{"formula": "MnSb", "sg": "Cmcm", "xc": "HSEsol", "computed band gap [eV]": 0.00}
{"formula": "Au8Li", "sg": "I4/mmm", "xc": "rMGGAC", "computed band gap [eV]": 0.00}